Computed values

the reaction AlHBr2* → AlBr2* + H* on Al-terminated Al3Ta(110) was studied in harmonic transition-state theory on r²SCAN+rVV10//rev-vdW-DF2 (remark: the same calculation in rev-vdW-DF2 missed its lab check on barriers), where its log10 kf(200 °C) in s⁻¹ equals 5.6, its log10 kf(300 °C) in s⁻¹ equals 7.1, its log10 kf(400 °C) in s⁻¹ equals 8.1 and its reactive sticking coefficient at 300 °C (log10) equals 0.0.
The etch step (*O)3Si(OH) + H2O(g) → (*O)2Si(OH)2 + *OH (H2O breaking the Si-O back bond) on amorphous SiO₂ surface with an OH density of 4.1 nm⁻² (one Si at the site coordinated before the step to O at 1.59, 1.61, 1.64 and 1.65 Å, 1.45 nm² simulation cell) was studied in transition-state theory on HSE06-D3(BJ)//r²SCAN+rVV10 (remark: r2SCAN+rVV10 missed its lab check on barriers; a higher saddle may lie on the way; one patch of a glass that a learned potential made; one site of one small amorphous model; the surface is metastable, as it has a lower form), where its lg(r/s⁻¹) per free surface site at 250 °C, starting from the gas at a pressure of 1 Torr equals -8.1, its lg(r/s⁻¹) per free surface site at 600 °C, starting from the gas at a pressure of 1 Torr equals -4.2, its log10 k_ads→TS (s⁻¹) at 25 °C, adsorbed state as reactant equals -15.7, its log10 k_ads→TS (s⁻¹) at 250 °C, adsorbed state as reactant equals -3.6 and its log10 k_ads→TS (s⁻¹) at 600 °C, adsorbed state as reactant equals 2.8.
A Zn atom (bonded to 4 O at 1.91 to 2.09 Å) in amorphous InGaZnO₄ with a low mass density of 5.24 g cm⁻³ (pristine, quenched model 8) was studied in LAK on r²SCAN geometries (remark: such values missed their lab check; a learned potential made the glass), where its ⁶⁷Zn C_Q equals 25.3 MHz.
the reaction Ti(CH3)2Cp2* → Ti(CH3)2(Cp)* + (Cp)* on Si-terminated C54-TiSi2(111) was studied in optB88-vdW//rev-vdW-DF2 (remark: this method puts whole depositions too far uphill; the surface itself rearranges), where its reaction energy with each species adsorbed separately equals -0.05 eV.
removal of one neutral sulfur atom from gaseous WS₂⁻ to leave WS⁻ was studied in ωB97M-V//ωB97X-D3(BJ) (remark: not checked against measurements; a ground state's spin is unsure), where its dissociation energy at 0 K equals 5.99 eV.
Rh(C₂H₅)Cl₂* dissociation to Rh(C₂H₄)Cl₂* + H* on the RhAl(110) surface exposing both Al and Rh was studied in rev-vdW-DF2 (remark: this method missed its lab check), where its energy barrier for the surface reaction from the adsorbed initial state equals 0.93 eV.
Within harmonic transition-state theory on rev-vdW-DF2, SiFN(CH₃)₂* → N(CH₃)₂* + SiF* on Si-terminated TaSi₂(10-12) (remark: this method missed its lab check on barriers) is found to have a log10 kf(200 °C) in s⁻¹ of 9.4, a log10 kf(300 °C) in s⁻¹ of 10.1, a log10 kf(400 °C) in s⁻¹ of 10.6 and a log10 of the reverse rate constant in s⁻¹ at 300 °C, per site at unit coverages of 8.4.
A C atom (bonded to 3 H and S) of intact adsorbed MeSH on OH-terminated amorphous Al₂O₃ (7.2 OH nm⁻²) (adsorbate coverage of 0.90 per nm²) was studied in PBEsol ΔSCF on r²SCAN+rVV10 geometries (remark: not checked against measurements; one small patch, and a learned potential made the glass; the surface is metastable, as it has a lower form), where its core-level C 1s binding-energy shift (relative to C bonded to 3 H and S in gaseous MeSH) equals -0.61 eV.
Within r²SCAN-D4//ωB97X-D3(BJ), bond scission in a free AlF(NH₂)₂ molecule to form AlF(NH₂) and NH₂ (remark: not checked against measurements) is found to have a BDE(0 K) of 4.34 eV.
Within r²SCAN with HSE06 band edges, the Si_Be defect in wurtzite BeO (remark: the host's gap may be too narrow) is found to have a transition level ε(0/2−) measured from the VBM of 7.92 eV and a transition level ε(0/2−) measured down from the CBM of 1.65 eV.
Within DFT (LDA), Zn-Hf codoped zincblende AlN with 8.33% and 8.33% of the cations replaced, respectively (zero pressure, one Al₄₀Zn₄Hf₄N₄₈ SQS) (remark: not checked against measurements) is found to have a total energy relative to the wurtzite structure of 34.6 meV per formula unit.
an O vacancy capturing one H in amorphous In-Zn-O (In:Zn = 1:1) (EF = EC, with ½O₂ and ½H₂ as reference states) was studied in DD-PBE0 (remark: a learned potential made the glass; not checked against measurements), where its σ of the defect formation energy E^f over all sampled sites for q = +1 equals 0.27 eV.
Within PBE0-D3(BJ)//ωB97X-D3(BJ), the gas-phase dissociative ionization e⁻ + CuH(dmap) → CuH + dmap⁺ (rearranged) + 2 e⁻ (dmap: 1-dimethylamino-2-propoxo) (remark: not checked against measurements) is found to have a thermodynamic threshold energy at 0 K of 7.57 eV.
Within rev-vdW-DF2, the reaction iPr-dad* → CH3CH(CH3)NCHCHNC(CH3)CH3* + H* on Al/Ni-terminated NiAl(110) (iPr-dad: 1,4-diisopropyl-1,4-diazabutadiene) (remark: this method missed its lab check) is found to have an energy barrier for the surface reaction from the adsorbed initial state of 0.70 eV and a transition-state energy referenced to the vapor-phase reactant of -1.45 eV.
Within HISS, O_i in a-Ga-Zn-O (Ga:Zn = 1:5) (at a site where it rests at charge 0 as a peroxide ion, with O bonded to Ga at 1.93 Å, Zn at 2.03 Å, Zn at 2.18 Å, and O bonded to Zn at 2.07 Å, Ga at 2.25 Å, Fermi level at the conduction band minimum, against ½O2) (remark: a learned potential made the glass; not checked against measurements, and a related check on crystals missed; one site in one model) is found to have an E^f (q = 0) of 1.05 eV and an E^f (q = -2) of -2.15 eV.
Within a mean-field microkinetic model on RPBE//rev-vdW-DF2 (worse than guessing on published processes), thermal atomic layer deposition of Mo on Mo(110) using MoCl₄, NH₃ and H₂, pulsed in that order (doses: 10 Pa for 2 s then 100 Pa for 10 s then 100 Pa for 10 s, with 5 s purges) (remark: this model missed its lab check) is found to have a lower bound of the atomic layer deposition temperature window, scanned over 50–400 °C of 350 °C and an upper temperature limit of the ALD window (scanned from 50 to 400 °C) of 350 °C.
Within ωB97X-D3(BJ), HfCl₄ + SiCl₃ → HfCl₃ + SiCl₄ (abstraction, gas phase) is found to have an entropy of activation at 298 K with respect to the free reactants (doublet channel, 1 bar standard state) of -170.4 J/(mol K) and a ΔZPVE from the separated reactants to the doublet TS of 2.7 kJ mol⁻¹.
gaseous SiH3(NsBu2) (name: (di-sec-butylamino)silane (DSBAS)) was studied in r²SCAN-D4//ωB97X-D3(BJ) (remark: not checked against measurements), where its vertical ionization potential equals 7.64 eV and its AIE equals 7.30 eV.
layered hexagonal phase of GaN with a scandium cation fraction of 50%, constrained to stay flat (Ga₂₄Sc₂₄N₄₈ SQS supercell, one configuration, coherent with wurtzite (0001) at +3% biaxial strain) was studied in r²SCAN+rVV10, where its average effective coordination number of Ga equals 4.0, its average first-shell bond length of Ga equals 1.994 Å, its average effective coordination number of Sc equals 4.7, its average first-shell bond length of Sc equals 2.124 Å, its average effective coordination number of N equals 4.3 and its average first-shell bond length of N equals 2.057 Å.
Within ωB97M-V//PBE0-D3(BJ), the gas-phase reaction Ta((CH3)3CN)(N(CH3)2)3 → TaH((CH3)3CN)(N(CH3)2)2 + CH3NCH2 (remark: this method missed its lab check on main-group barriers) is found to have an enthalpy of activation at 298 K for a single step of 184.7 kJ mol⁻¹.
Within hybrid DFT (HSE06), polar orthorhombic (Pca21) Hf0.25Zr0.75O2 with uncompensated vacancies on 6.25% of the O sites (stress-free, one quasi-random Zr24Hf8O60 cell) (remark: not checked against measurements) is found to have a K_VRH of 199 GPa and a shear modulus (Voigt–Reuss–Hill average) of 105 GPa.
Within DFT (r2SCAN), an O atom (bonded to 3 Ga; 2.95 Å from the defect) at an O vacancy (charge 0; the missing O was bonded to 3 Ga; nearest metals Ga at 1.4 Å, Ga at 1.5 Å, Ga at 2.3 Å, Ga at 3.2 Å and Ga at 3.6 Å) in non-crystalline Ga₂O₃ (remark: not checked against measurements; a learned potential made the glass; with the core hole its sign may differ) is found to have an O 1s BE shift (initial state only) vs. mean O BE of the defect-free film of -0.20 eV and an initial-state O 1s core-level binding energy shift relative to the same atom in the defect-free structure of -0.30 eV.
Within HSE06-D3(BJ)//r²SCAN+rVV10, the reaction GeH3* → GeH2* + H* (decomposition of an adsorbed fragment; the group's H moves to a surface Si atom that is three or more bonds from its site, and its Ge atom bonds to a surface Si atom that is bonded to its site) at the two atoms of one dimer (Si-GeH3 and Si-H) on otherwise clean 2×1-reconstructed Si(001) under an in-plane strain of −1.5% (2.29 nm² surface cell) (remark: not checked against measurements; a bare dimer is flat rather than buckled in some state; its electronic state is in doubt; other bonds change too; the path was followed in a higher electronic state) is found to have a reaction energy (ΔE_rxn) of 0.00 eV.
Within hybrid DFT (HSE06), the La_Hf defect in HfZrO₄ [#7] (polar orthorhombic phase, Hf and Zr in alternate (001) planes, charge +2, spin 3/2, about C1 symmetry, nucleus: O with 2 Zr at 2.09 to 2.12 Å, 1 O at 2.25 Å and 1 La at 2.43 Å, 4.38 Å from the atom with the most spin) (remark: a lower, rearranged state exists; the defect's images may have set the spin's place) is found to have a ¹⁷O isotropic hyperfine coupling constant of -19.8 MHz, an electron–nuclear dipolar coupling constant T for ¹⁷O (A∥ = A_iso + 2T) of -23.1 MHz, a ¹⁷O quadrupolar coupling constant CQ of -7.13 MHz, a quadrupolar asymmetry parameter ηQ of 0.20, an integrated spin magnetization in the atom's Voronoi volume of 0.437 electrons and an atomic s spin population ρs (PAW sphere) of 0.010 electrons.
Within optB88-vdW//rev-vdW-DF2, HCHO/IrAl(110) with mixed Al/Ir termination (remark: the same calculation in rev-vdW-DF2 missed its lab check on binding energies) is found to have a harmonic-oscillator adsorption free energy at 10 Pa, 200 °C of 0.01 eV, a harmonic-oscillator adsorption free energy at 10 Pa, 300 °C of 0.28 eV and a harmonic-oscillator adsorption free energy at 10 Pa, 400 °C of 0.54 eV.
CaTiO₃ (perovskite, 8 f.u. cell, 3 Hf in place of Ti) (one quasi-random realization, no residual stress) was studied in DFT-PBEsol (remark: not checked against measurements), where its formation energy relative to 0.625 perovskite CaTiO₃ + 0.375 perovskite CaHfO₃ equals 62.9 meV per formula unit.
Within rev-vdW-DF2, SiH2I adsorbed on Si-terminated PtSi(011) (axes b < a < c) precovered with 3.8 CH2CHCH2 per nm² (surface cell area 1.58 nm²) (remark: this method missed its lab check on clean surfaces) is found to have an energy of formation from SiH₄(g), HI(g) and H₂(g) of -1.30 eV and an adsorption energy penalty vs. the clean surface (positive = weaker binding) of 0.49 eV.
Within DFT-PBEsol, P42/nmc-phase Hf₀.₅Zr₀.₅O₂ whose cation sites are 6.25% La and whose O sites are 1.56% vacant, the vacancies compensating the dopant (epitaxially strained to the (111) plane of the polar phase at -2% biaxial strain, in its own lowest-energy orientation, single Hf₁₅Zr₁₅La₂O₆₃ SQS) (remark: the same calculation in r2SCAN+rVV10 missed its lab check; the tetragonal cell is distorted, and is tetragonal only on average) is found to have an average clamped static dielectric constant of 29.3, a clamped out-of-plane static dielectric constant, with the fourfold axis tilted about 55° from the normal of 27.7, a smallest principal component of the clamped static dielectric tensor of 20.3, an intermediate principal static κ at fixed strain of 30.8 and a largest principal low-frequency dielectric constant, clamped (fixed strain) of 36.7.
The reaction O-H* + Hf(MeCp)2Me(OMe) → O-Hf(MeCp)2Me* + MeOH (Hf(MeCp)2Me(OMe) = methoxo(methyl)bis(methylcyclopentadienyl)hafnium) at a full inhibitor layer of butylphosphonic acid (bound by BuPO3H2 + OH* → PC4H10O3* + H2O; 3.3 per nm²) on amorphous HfO₂ surface with an OH density of 6.7 nm⁻² (1.19 nm² supercell) was studied in r²SCAN+rVV10 (remark: not checked against measurements; a spectator ligand has slipped on or left its metal; one patch of a glass that a learned potential made), where its reaction energy with the products still adsorbed, referenced to the separated reactants equals 2.22 eV and its reaction energy from the separated reactants to the separated products equals 1.87 eV.
The (102) surface of IrSi [Pnma] (outer planes as cut: Ir/Si/Si/Ir at depths of 0.0/0.1/0.4/0.5 Å, axes: 5.6 × 3.3 × 6.3 Å) was studied in RPBE//rev-vdW-DF2 (remark: not checked against measurements), where its γ_surf equals 2.17 J m⁻².
LiRhIn₂ [#225] ((111)-oriented single crystal, current in the (111) plane at 90° to [10-1], completely diffuse boundary scattering at the surfaces) was studied in r²SCAN + a Boltzmann size-effect model (remark: not checked against measurements; its bulk resistivity comes from a calculation that missed its lab check), where its 295 K resistivity of a square nanowire, 5 nm × 5 nm cross-section equals 26.5 μΩ·cm, its 295 K resistivity of a square nanowire, 10 nm × 10 nm cross-section equals 17.3 μΩ·cm and its 295 K resistivity of a square nanowire, 20 nm × 20 nm cross-section equals 12.7 μΩ·cm.
Within HSE06 on r²SCAN+rVV10 geometries, 4H-type LaErO₃ (at zero stress) (remark: not checked against measurements; the 4H hexagonal cell is probably only metastable; the 4H hexagonal cell is partly reconstructed; the 4H hexagonal cell's phonons weren't tested) is found to have a total energy with respect to the perovskite phase of 386.1 meV per formula unit.